DFT results

* gas-phase dissociative ionization e⁻ + Al(OiPr)3 → Al(OiPr)2⁺ (rearranged) + OiPr + 2 e⁻: PBE0-D3(BJ)//ωB97X-D3(BJ) (remark: not checked against measurements) Eth (thermochemical, 0 K) 11.25 eV
* bare Ru(0001) surface, reaction Hf(NEtMe)4 → C12H31HfN4* + H* (by C-H scission; Hf(NEtMe)4 = tetrakis(ethylmethylamido)hafnium) at a full inhibitor layer of (dimethylamino)trimethylsilane (bound by SiMe3(NMe2) → SiC5H14N* + ½ H2; 1.9 per nm²), A = 1.57 nm², P = 10 Pa: transition-state theory on r2SCAN+rVV10 (remark: not checked against measurements; an unconfirmed saddle; assumes that the H is carried off; the inhibitors move aside, over an unknown barrier; with estimated vibrations) log10 of the net rate per site in s⁻¹ at 150 °C, ignoring competing reactions -5.0, log10 of the net rate per site in s⁻¹ at 250 °C, ignoring competing reactions -5.4, log10 of the net rate per site in s⁻¹ at 350 °C, ignoring competing reactions -5.6
* the reaction SiN(CH3)2* + H* → HN(CH3)2* + Si* on Si-terminated NiSi2(111): rev-vdW-DF2 (remark: not checked against measurements) reaction energy for separately adsorbed reactants and products 0.03 eV
* (110) surface of molybdenum with one adatom, reaction Mo* + 2 Hhfac(g) → Mo(hfac)2(g) + H2(g) at the added Mo atom (originally bonded to 4 Mo), 1.75 nm² surface cell: rev-vdW-DF2//r2SCAN+rVV10 (remark: not checked against measurements; another spin state is close in energy) ΔE_overall per atom removed 0.79 eV
* Si(100)-(2×1) with two H per dimer, one on each dimer atom, MoO2Br2 adsorbed, A = 1.18 nm², P = 10 Pa: transition-state theory on rev-vdW-DF2//r2SCAN+rVV10 (remark: not checked against measurements) log10 θeq of the intact molecule at 250 °C, neglecting reactions -9.9
* Y in place of Hf paired with a vacancy of O at the 180° domain wall on (010) in polar orthorhombic (Pca21) Hf0.5Zr0.5O2, with the tetragonal pattern kept and the polar layers in register, cations ordered in planes that alternate along c, charge +1, defect at (0, 0, 0) and (-0.25, -0.25, -0.25) of the non-polar parent's cell, 3-fold O site, one defect per 53 Å² of wall, wall moving with oxygen staying in its cation tetrahedron: r2SCAN on r2SCAN+rVV10 geometries (remark: not checked against measurements) activation energy for motion of an equal area of pristine domain wall 0.158 eV
* clean RuAl(110) surface, Cl atom (bonded to Al and 2 Ru of the surface; one of 2 alike) of reacted SOCl2 (split into OS (on Al and Ru) and 2 × Cl (on Al and Ru)), surface concentration Γ = 1.00 nm⁻²: r2SCAN on r2SCAN+rVV10 geometries (remark: other products may be lower) Q_Bader of Cl (ground state) -0.62 e, Bader atomic charge q(Cl) in the core-hole final state, hole charge counted -0.10 e, increase in the adsorbate's Bader electron population with the core hole (an overestimate of the charge transfer) 0.56
* the aqueous equilibrium [Ag(H2O)5]⁺ + NH3 ⇌ [Ag(NH3)(H2O)3]⁺ + 2 H2O: ωB97M-V/C-PCM//B3LYP-D4 with no outer waters (remark: the same calculation in ωB97M-V/SMD missed its lab check; a structure keeps a stray imaginary mode) log K for binding at 25 °C 6.1
* gaseous WF3Cl2⁻, triplet, anion of: dichlorotrifluorotungsten: ωB97X-D3(BJ) charge on the W atom from Hirshfeld population analysis (HPA) 0.52 e, Hirshfeld partial charge on each fluorine atom -0.25 e, Hirshfeld partial charge on each chlorine atom -0.38 e, net Hirshfeld spin population at the W site 1.61, Hirshfeld spin population ρ_spin of each F 0.06, Hirshfeld spin population ρ_spin of each Cl 0.10
* a-In-Zn-O (cation ratio In:Zn = 1:1), In atom (neighbours O at 2.10, 2.11, 2.12, 2.13 and 2.16 Å; H at 2.09 Å; nearest metal Zn at 3.10 Å; 2.09 Å from the defect) at interstitial H (charge 0; as H on metal; nearest metals Zn at 1.7 Å, In at 2.1 Å, Zn at 2.4 Å, Zn at 2.9 Å and In at 3.0 Å): LAK on r2SCAN geometries (remark: a learned potential made the glass; the structure isn't a minimum in HSE06; this form is never the stable one in HSE06) s-like net spin within the atom's PAW radius -0.007 electrons, p component of the local spin magnetization in the PAW sphere 0.000 electrons, on-site d spin population (PAW sphere) 0.014 electrons
* gaseous CoCl2(OMe2), name: dichloro(dimethyl ether)cobalt: ωB97M-V without VV10//ωB97X-D3(BJ) (remark: not checked against measurements) electronic contribution to the mean static polarizability 12.9 Å³
* the aqueous cleavage of the Sc-N bond of Sc(OH)2(H2O)-NHSc(OH)2(H2O) (a cluster model of ScN) by H2O2 (keeping its O-O bond), 3 further explicit waters, etchant at 1 mol/L, a path on which the metal first binds the new group: PBE0-D3(BJ)/SMD//B3LYP-D4 (remark: this method missed its lab check; includes the metal's uptake of water; the metal may hold too few waters; forms with a further bridge, which can be much lower, were left out) Gibbs free energy of the reactant complex relative to the separated reactants at 25 °C -41.7 kJ mol⁻¹, ΔG‡(TS1) vs. separated reactants (Sc–O formation, 25 °C) -33.7 kJ mol⁻¹, Gibbs energy change at 25 °C from the separated reactants to the first intermediate (bond uncleaved, metal bearing a new group other than water) -48.0 kJ mol⁻¹, G(TS2) − G(separated reactants) for H transfer at 25 °C -46.1 kJ mol⁻¹, relative Gibbs energy ΔG of INT2 (bond uncleaved, incoming non-water group bound to the metal, 25 °C, separated reactants as zero) -63.3 kJ mol⁻¹, ΔG(TS3, Sc–N cleavage + H transfer) vs. separated reactants at 25 °C -6.5 kJ mol⁻¹